[r2SCAN meta-GGA] β′-molybdenum trioxide(001) surface: adsorption energy of whole CH4 in r2SCAN = -0.13 eV
[r2SCAN meta-GGA] WCr2 [I4/mmm], (001) surface: surface energy = 2.81 J/m²
[r2SCAN meta-GGA] Au3GaAl2 [P2_1/m, no. 11]: theoretical band gap = 0.00 eV
[r²SCAN+U] Tl2Fe2HfMo6O24 [P-1]: largest atomic moment = 4.03 μB, magnetisation = 0.00 T, lead of parallel spins over the best other order = -3 meV per magnetic atom
[r2SCAN meta-GGA] LaMg6Ge2 [P-3m1, no. 164]: net moment = 0.00 μB per atom
[r²SCAN+rVV10] SrPt4P6 [C2/c, no. 15]: shear modulus = 79 GPa, Young's modulus = 204 GPa
[r²SCAN+rVV10] Ir2SbO6 [C2/m, no. 12]: volume = 10.8 Å³ per atom
[the study of adsorption in HSE06+D4 (starting from r²SCAN's structures)] SmMoO4Cl(001) surface [C2/m, no. 12]: adsorption energy of CO by HSE06+D4 = -0.51 eV
[r2SCAN meta-GGA] Hf3TaO [Pm-3m, no. 221]: volume = 17.5 Å³ per atom
[r2SCAN meta-GGA] SrMg8Al4(310) surface [I4/mmm, no. 139]: work function = 3.73 eV
[r²SCAN+rVV10] CaZrNi2As2 [P-3m1, no. 164]: energy of formation = -0.97 eV per atom
[r2SCAN meta-GGA] AuTa11N12 [R32, no. 155]: density = 14.91 g/cm³, energy above competing phases = 202 meV/atom, cohesive energy = 7.27 eV/atom, states at Fermi level = 0.07 per eV per atom